Computed values

Within r²SCAN, Si-doped monoclinic Hf0.5Zr0.5O2 (P21/c) with 6.25% of cation sites substituted (lattice-matched to the polar phase's (111) plane under +2% biaxial strain, own minimum-energy orientation, cation disorder from a single Hf15Zr15Si2O64 SQS) (remark: not checked against measurements) is found to have a minimum pseudocubic lattice parameter of 4.974 Å, a middle pseudocubic lattice parameter of 5.198 Å and a longest pseudocubic lattice parameter of 5.269 Å. NH3-covered Ni/Si-terminated NiSi(010) (b < a < c setting) (1.16 nm² of surface per periodic cell) was studied in rev-vdW-DF2 (remark: not checked against measurements), where its mean energy of adsorption per adsorbed species at 0.9 nm⁻² (more negative = stronger binding, zero = unbound) equals -1.11 eV, its mean energy of adsorption per adsorbed species at 3.5 nm⁻² (more negative = stronger binding, zero = unbound) equals -0.93 eV, its mean energy of adsorption per adsorbed species at 5.2 nm⁻² (more negative = stronger binding, zero = unbound) equals -0.72 eV and its mean energy of adsorption per adsorbed species at 6.9 nm⁻² (more negative = stronger binding, zero = unbound) equals -0.60 eV. Within r2SCAN ΔSCF on r2SCAN+rVV10 geometries, an Al atom (bonded to 3 Cl, and to O of the surface) of intact adsorbed AlCl3 on hydroxylated α-Al2O3(0001) (15.3 bridging OH/nm²) (coverage = 0.73/nm2) (remark: its lab check passed, but had no case like this) is found to have an Al 2p3/2 binding energy shift relative to the substrate peak of 2.11 eV, an Al 2p3/2 initial-state shift vs. the substrate line of 1.95 eV and a final-state contribution to the Al 2p3/2 core-level shift relative to the substrate peak of 0.16 eV. Ge_Si in sinoite (Si2N2O) (charge 0, atom: N with 2 Si at 1.72 Å and 1 Ge at 1.81 Å, 1.8 Å from the defect) was studied in HSE06 ΔSCF on r2SCAN geometries (remark: such values missed their lab check), where its N 1s core-electron binding energy shift (ΔCEBE) relative to the pristine lattice equals 0.07 eV. A Ga atom (neighbours O at 1.83, 1.89, 1.90, 2.02 and 2.12 Å; nearest metal Zn at 2.90 Å) in InGaZnO4 in a low-density amorphous state at 4.75 g/cm³ (sample 6, generated by quenching, no defect introduced) was studied in r2SCAN ΔSCF (remark: not checked against measurements; a learned potential made the glass), where its Ga 2p XPS binding energy shift vs. the mean over Ga atoms in the defect-free film equals -0.15 eV. a free-standing (001) slab of tetragonal (P42/nmc) Hf0.5Zr0.5O2 with 6 cation layers (Miller indices referred to a 3.6 × 3.6 × 5.2 Å cell, alternating Hf and Zr planes, clean surface) was studied in r2SCAN+rVV10 (remark: not checked against measurements; the k-mesh can miss a band edge), where its ionization energy averaged over both surfaces equals 7.61 eV, its mean electron affinity of the two faces equals 3.54 eV and its calculated bandgap (counting any surface states) equals 4.1 eV. Within B3LYP-D4/C-PCM, the first transition state in the aqueous cleavage of the Si-C bond of SiF3-CH3 (a cluster model of a low-k organosilicate) by acid hydrolysis with H3O⁺ (6 further explicit waters, etchant at 1 mol/L, associative path; at this point: Si-O forms and H transfer) is found to have a length of the Si–C bond to the leaving group of 1.852 Å, an imaginary frequency magnitude of 592 cm⁻¹, a r(Si–O, forming) of 1.936 Å and a forming bond–leaving group bond angle of 90 deg. gaseous OsF4 (name: osmium tetrafluoride) was studied in ωB97M-V//ωB97X-D3(BJ) (remark: a ground state's spin is unsure), where its E(triplet) − E(quintet) equals 0.05 eV. 4L MoSe2 (AbA/BcB/CbC/BcB) (stacking written from the bottom layer up, anion sites capitalized) was studied in rev-vdW-DF2 (remark: not checked against measurements), where its calculated bandgap equals 0.9 eV. Within HISS, As_N in β-Si3N4 (N site surrounded by 3 Si atoms averaging 1.74 Å away, m_tot(q = +1) = 1 μB, m_tot(q = 0) = 0 μB, q = +1 not in its ground-state configuration) (remark: one charge is never the lowest (negative U); such values missed their lab check) is found to have a FWHM at 0 K of the luminescence from electron capture by a centre of charge +1 of 0.57 eV. Within r2SCAN+rVV10, TaCl5 precursor or reactant on an unpassivated cubic TaN (100) surface, distorted (not dissociated, surface concentration 0.65E14 cm-2) (remark: this method missed its lab check; the thin slab distorts; the surface is metastable, as it has a lower form) is found to have an adsorption energy, negative when adsorption is favourable of -5.77 eV. Pd_Si in alpha-quartz SiO2 [#154] (N↑ − N↓ equivalent to 1 μB at q = +1 and 2 μB at q = 0) was studied in r²SCAN (remark: the spin is unsure; a lower state was found; from an extrapolated curve; such barriers missed their lab check, and real ones can be far lower), where its classical hole capture barrier at charge 0 from the configuration coordinate diagram equals 0.05 eV and its activation barrier for capture of a hole at charge 0, Marcus model equals 0.06 eV. Within rev-vdW-DF2, the reaction Ru(C2H5)Cp(CO)2* → Ru(C2H4)Cp(CO)2* + H* on Ru(0001) precovered with 10.1 O per nm² (1.59 nm² of surface per periodic cell) (remark: this method missed its lab check on clean surfaces' barriers; it binds differently on the clean surface) is found to have a ΔE_a,app (covered − clean), with gas-phase reference states of 1.71 eV. Within optB88-vdW//rev-vdW-DF2, BF3* on Mo(321) (remark: the same calculation in rev-vdW-DF2 missed its lab check) is found to have a surface binding energy of the adsorbate, E_b (negative if bound) of -0.78 eV and a formation energy relative to HF(g), BH3(g) and H2(g) of -5.01 eV. Within r2SCAN-D4/SMD//B3LYP-D4, the aqueous cleavage of the Ge-Sn bond of GeH2(OH)-SnH3 (a cluster model of GeSn) by OH⁻ (3 further explicit waters, etchant at 1 mol/L, direct path with no adduct) (remark: this method missed its lab check; the change with temperature is unreliable) is found to have a log10 of the Eyring rate constant per bond (s⁻¹) at 80 °C and 1 M etchant of 0.9. the aqueous cleavage of the Si-Si bond of SiH(OH)-SiH2 in the ring SiH(OH)(SiH2)4 (a cluster model of amorphous silicon) by HF2⁻ (3 further explicit waters, etchant at 1 mol/L, associative path) was studied in r2SCAN-D4/SMD//B3LYP-D4 (remark: this method missed its lab check), where its Gibbs energy of activation at 25 °C taken as the largest increase from the reactants or any preceding minimum equals 49.0 kJ mol⁻¹ and its log10 of the Eyring rate constant per bond (s⁻¹) at 25 °C and 1 M etchant equals 4.2. The migration of a substitutional Al impurity atom into a neighboring V_Au in Au [#225] (jump vector (0, 0.5, 0.5) in fractional coordinates, jump length 2.92 Å) was studied in r²SCAN (remark: not checked against measurements), where its migration barrier equals 0.33 eV. wurtzite AlN with substitutional Zn on 18.8% of cations, charge-compensated by N vacancies on 6.25% of the N sublattice (no applied stress, one SQS realization with cell contents Al39Zn9N45) was studied in HSE (remark: this method missed its lab check), where its calculated bandgap (counting any defect levels) equals 2.2 eV. Within DLPNO-CCSD(T)/CBS//B3LYP-D4 plus ωB97M-V/SMD solvation, the aqueous cleavage of the Si-H bond of Si(BH3⁻)(SiH3)(OH)-H (a cluster model of silicon with boron) by HF2⁻ (1 M etchant, +3 explicit H2O, direct reaction, no adduct formed) (remark: this method missed its lab check; the change with temperature is unreliable; continuum solvation is poor at so high a charge) is found to have a log10 of the Eyring rate constant per bond (s⁻¹) at 80 °C and 1 M etchant of -4.4. Within rev-vdW-DF2, Si-terminated NiSi2(111) with an adlayer of NO (1.15 nm² of surface per periodic cell) (remark: the surface itself rearranges; at best metastable in rev-vdW-DF2; lies above a mixture of thinner and denser layers in rev-vdW-DF2) is found to have a surface work function at 9.5 adsorbates/nm² of 5.88 eV, an adsorbate Bader charge, averaged over the adlayer, at 9.5 adsorbates/nm² of -2.05 e, a surface work function at 11.3 adsorbates/nm² of 5.99 eV, an adsorbate Bader charge, averaged over the adlayer, at 11.3 adsorbates/nm² of -1.93 e, a surface work function at 12.2 adsorbates/nm² of 6.09 eV and an adsorbate Bader charge, averaged over the adlayer, at 12.2 adsorbates/nm² of -1.81 e. an isolated B⁰–Ar⁰ atom pair (lowest state identified, negative values mean the argon end is negative) was studied in scalar-relativistic r2SCAN, where its dipole at 0.3 Å internuclear separation equals -4.30 D, its dipole at 0.35 Å internuclear separation equals -4.11 D, its dipole at 0.4 Å internuclear separation equals -3.93 D, its dipole at 0.45 Å internuclear separation equals -3.78 D, its dipole at 0.5 Å internuclear separation equals -3.64 D and its dipole at 0.6 Å internuclear separation equals -0.03 D. Within HSE, non-defect Hf-O bond near the interface of a-InGaZn4O7 covered by a-HfO2 (0.9 Å into the amorphous HfO2 from interface 1, total charge 0, reaction: Hf-O + H2 → Hf-H + H-O) (remark: one path at one site in one model; the reactants have a lower arrangement; not checked against measurements) is found to have an energy change from the isolated neutral site and gaseous H2 to the initial state of 1.15 eV. Within HSE06 + Boltzmann transport with a constant mean free path, BaZnSi [P63/mmc] (r2SCAN structure) (remark: the same calculation in r2SCAN missed its lab check; the mean Hall coefficient's sign depends on the scattering that is assumed; so anisotropic that a polycrystal's value can lie far from the mean) is found to have an ordinary low-field Hall coefficient R_H for B ∥ a at 295 K (negative for electrons) of -31.4 ×10⁻¹⁰ m³/C, a low-field ordinary Hall coeff. (295 K, B ∥ c, n-type negative) of 12.8 ×10⁻¹⁰ m³/C and an ordinary Hall effect (OHE) coefficient averaged over orientations at 295 K (weak field, negative for electrons) of -16.7 ×10⁻¹⁰ m³/C. A freestanding nanowire (growth direction [110], diameter 0.94 nm) of Ni-Al compound NiAl [#221] (Al12Ni12 per period, 24 atoms in total) was studied in r²SCAN (remark: this method missed its lab check on elements' work functions), where its workfunction ϕ equals 4.38 eV. the reaction Al(CH3CH(CH2)CH3)F2* → Al(CH3CH(CH2)CH3)F* + F* on Al-terminated Al3Ti(110) was studied in harmonic transition-state theory on rev-vdW-DF2 (remark: this method missed its lab check on barriers), where its log10(k_1/s⁻¹), forward step, T = 200 °C equals 6.7, its log10(k_1/s⁻¹), forward step, T = 300 °C equals 7.8, its log10(k_1/s⁻¹), forward step, T = 400 °C equals 8.6, its log10 of the reverse rate coefficient in s⁻¹ per surface site at 300 °C, for unit coverages of the reacting species equals 11.3 and its common logarithm of the reaction probability per molecule striking the surface from the gas at 300 °C equals 0.0. Within CCSD(T)//ωB97X-D3(BJ), the gas-phase ion-pair formation e⁻ + GaMe(NCO) → GaMe⁺ + NCO⁻ + e⁻ (remark: not checked against measurements) is found to have a thermochemical reaction threshold ΔE(0 K) of 7.18 eV. Within harmonic transition-state theory on rev-vdW-DF2, the reaction SiClN(C(CH3)(NCH(CH3)2))(CH(CH3)2)* → iPr-amd* + SiCl* on Ni-terminated δ-Ni2Si(100) (axes b < a < c) (iPr-amd: N,N'-diisopropylacetamidinate) (remark: this method missed its lab check on barriers) is found to have a log10(k_1/s⁻¹), forward step, T = 200 °C of 5.5, a log10(k_1/s⁻¹), forward step, T = 300 °C of 6.7, a log10(k_1/s⁻¹), forward step, T = 400 °C of 7.6 and a log10 of the reverse rate coefficient in s⁻¹ per surface site at 300 °C, for unit coverages of the reacting species of 7.6. Within PBEsol on r2SCAN+rVV10 geometries, a shorted capacitor of wurtzite Al0.67Sc0.33N (0001) between Rh-ended RhAl(001) electrodes (8 cation planes thick, ordered alloy with zigzag chains of the rarer cation, CsCl-type RhAl strained to fit the film, abrupt single-domain model) (remark: the same calculation in r2SCAN+rVV10 missed its lab check; the electrode is strained by up to 5.3%; includes any change in the interface's bonding) is found to have a change in electron Schottky barrier height on polarization reversal (P away from minus toward the electrode) of 0.85 eV. gaseous MoCp2H (name: bis(cyclopentadienyl)hydridomolybdenum) was studied in ωB97M-V//ωB97X-D3(BJ) (remark: not checked against measurements), where its vertical ionization potential equals 6.17 eV, its IP_ad equals 6.02 eV, its EA_vert equals 0.45 eV, its electron affinity (adiabatic) equals 0.58 eV and its first VDE of the corresponding monoanion equals 0.63 eV. Within r²SCAN, GaN (space group P63mc) doped with 1.2×10²¹ cm⁻³ Zn (2.78% of the Ga sublattice) (regularly spaced neutral dopants, constrained to the pristine r2SCAN cell, no SO coupling) (remark: not checked against measurements) is found to have a Fermi level position below the valence band maximum of 0.123 eV and an energy difference between the conduction band edge and the Fermi level (E_c − E_F) of 2.368 eV. Within r2SCAN-D4//ωB97X-D3(BJ), gaseous ZrCp(OH)3 (name: (cyclopentadienyl)trihydroxozirconium) (remark: not checked against measurements) is found to have a vertical ionization potential of 8.75 eV and an IP_ad of 8.04 eV. The reaction Si-CH3 + NH3 → Si-NH2 + CH4 of one molecule with one Si-CH3 bond in amorphous SiC:H dielectric whose H atomic fraction is 42% (represented by Si40C44H60) (at one 1.87 Å bond picked for a low transition state, with the attacked Si bonded to 1 H and 3 C, and the leaving C to 3 H and 1 Si at angles of 107°, 112° and 114° to the bond) was studied in r2SCAN on r2SCAN+rVV10 geometries (remark: not checked against measurements; the glass is a bond-switching model), where its energy of the unreacted molecule adjacent to the bond vs. the isolated molecule and guest-free glass equals 0.18 eV.